Computed values

With transition-state theory on HSE06-D3(BJ)//r2SCAN+rVV10 with a ωB97M-V cluster correction, we obtain for the reaction SiH3Cl(g) → SiH2Cl* + H* (dissociative adsorption) at the two atoms of the upper terrace's last dimer (bare Si and bare Si) on H-covered Si(001)-(2×1) with rebonded SB step edges, apart from the reacting sites (4.73 nm² cell) (remark: r2SCAN+rVV10 missed its lab check on barriers) a log10 of the surface reaction rate constant in s⁻¹, starting from the adsorbed state, at 800 °C of 9.5 and a log10 of the surface reaction rate constant in s⁻¹, starting from the adsorbed state, at 1000 °C of 9.7.
Calculations on the reaction O-AlH2(NMe3)* + H2O → O-AlH(OH)(NMe3)* + H2 (co-reactant's ligand exchange; following O-H* + AlH3(NMe3) → O-AlH2(NMe3)* + H2; the grafted Al is bonded to one O of the surface) on α-cristobalite SiO₂(101) slab with 4.9 single Si–OH groups per square nanometer of surface (1.63 nm² cell) with transition-state theory on RPBE//r2SCAN+rVV10 (remark: r2SCAN+rVV10 missed its lab check on barriers; a higher saddle may lie on the way) yield a base-10 logarithm of the forward reaction rate constant (s⁻¹) from the adsorbed complex at 300 °C of 6.3 and a base-10 logarithm of the forward reaction rate constant (s⁻¹) from the adsorbed complex at 400 °C of 7.0.
Calculations on the reaction N-Zr(NMe2)3* + N2H4 → N-Zr(NMe2)2(NHNH2)* + HNMe2 (co-reactant's ligand exchange; following N-H* + Zr(NMe2)4 → N-Zr(NMe2)3* + HNMe2; the grafted Zr is bonded to one NH and one NH2 of the surface) on β-Si₃N₄(0001) slab with 6.0 NH₂ and 6.0 NH surface sites per nm² (1.50 nm² cell) with transition-state theory on r2SCAN+rVV10 (remark: this method missed its lab check on barriers) yield a base-10 logarithm of the forward reaction rate constant (s⁻¹) from the adsorbed complex at 100 °C of 0.9, a base-10 logarithm of the forward reaction rate constant (s⁻¹) from the adsorbed complex at 200 °C of 3.5, a base-10 logarithm of the forward reaction rate constant (s⁻¹) from the adsorbed complex at 300 °C of 5.1 and a base-10 logarithm of the forward reaction rate constant (s⁻¹) from the adsorbed complex at 400 °C of 6.3.
Calculations on the reaction O-H* + BCl3 → O-BCl2* + HCl (first ligand exchange) on hydroxylated monoclinic HfO₂ (001) with a bridging OH density of 7.6 nm⁻² (1.06 nm² cell) with transition-state theory on rev-vdW-DF2//r2SCAN+rVV10 (remark: r2SCAN+rVV10 missed its lab check on barriers; a higher saddle may lie on the way; a lower path may exist) yield a base-10 logarithm of the forward reaction rate constant (s⁻¹) from the adsorbed complex at 100 °C of 0.1, a base-10 logarithm of the forward reaction rate constant (s⁻¹) from the adsorbed complex at 200 °C of 2.9, a base-10 logarithm of the forward reaction rate constant (s⁻¹) from the adsorbed complex at 300 °C of 4.8 and a base-10 logarithm of the forward reaction rate constant (s⁻¹) from the adsorbed complex at 400 °C of 6.1.
With transition-state theory on HSE06-D3(BJ)//r2SCAN+rVV10, we obtain for the etch step (*Ge)Ge(OH)3 + H2O(g) + NH3(g) → *GeH + Ge(OH)4(g) + NH3(g) (H2O breaking the last Ge-Ge back bond, with NH3 as the proton's relay; once the site has reacted with 2 H2O) on hydrogen-terminated germanium (111) with one Ge-H bond per top-layer atom (1.25 nm² cell) (remark: r2SCAN+rVV10 missed its lab check on barriers) a log10 k (k in s⁻¹, reaction from the adsorbed state, 25 °C) of -6.9, a log10 k (k in s⁻¹, reaction from the adsorbed state, 250 °C) of 0.9 and a log10 k (k in s⁻¹, reaction from the adsorbed state, 600 °C) of 5.0.
With transition-state theory on ωB97M-V//r2SCAN+rVV10, we obtain for the ligand transfer O* + COF2 → O-COF* + F*, which hands F to a top Al atom (originally bonded to 3 O) on clean (0001)-oriented α-Al₂O₃ slab (1.37 nm² cell) (remark: not checked against measurements; a barrierless path may exist; a higher saddle may lie on the way; the saddle covers only a later part of the step) a log10 of the surface reaction rate constant in s⁻¹ at 150 °C, from the adsorbed state of 8.5, a log10 of the surface reaction rate constant in s⁻¹ at 250 °C, from the adsorbed state of 9.2 and a log10 of the surface reaction rate constant in s⁻¹ at 350 °C, from the adsorbed state of 9.7.